First-principles data

Crystal; System; Functional; Remark; Result
clean (0001) surface of β-Si3N4; "B atom (in BCl2; bonded to 2 Cl, and to N of the surface) of reacted BCl3 (split into BCl2 (on N and Si) and Cl (on Si)), coverage 0.67 × 10¹⁴ cm⁻²"; r2SCAN ΔSCF on r2SCAN+rVV10 geometries; "not checked against measurements; the surface is metastable, as it has a lower form; other products may be lower"; initial-state part of the B 1s shift (relative to B bonded to 3 Cl in gaseous BCl3) 0.36 eV
Si(100)-(2×1), with one H on each dimer atom; "B atom (in BCl2; bonded to 2 Cl, and to Si of the surface) of the adsorbed product of the step Si-H* + BCl3 → Si-BCl2* + HCl, coverage 0.85 per nm²"; r2SCAN ΔSCF on r2SCAN+rVV10 geometries; "not checked against measurements; the product may have lower forms"; initial-state part of the B 1s shift (relative to B bonded to 3 Cl in gaseous BCl3) -1.37 eV
clean GaN(10-10) slab; "B atom (in BCl2; bonded to 2 Cl, and to N of the surface) of reacted BCl3 (split into BCl2 (on N) and Cl (on Ga)), coverage 1.01 × 10¹⁴ cm⁻²"; r2SCAN ΔSCF on r2SCAN+rVV10 geometries; "not checked against measurements; other products may be lower"; initial-state part of the B 1s shift (relative to B bonded to 3 Cl in gaseous BCl3) -0.36 eV
Ge-I; B_Ge-H_i associate, at the measured lattice, charge 0, atom: B with 1 H at 1.31 Å and 3 Ge at 2.12 to 2.13 Å, part of the defect; r2SCAN ΔSCF; "such values missed their lab check, which had only other elements; one k-point can split like atoms by about 0.3 eV"; initial-state part of the B 1s shift (relative to B on Ge's site at charge -1) 0.34 eV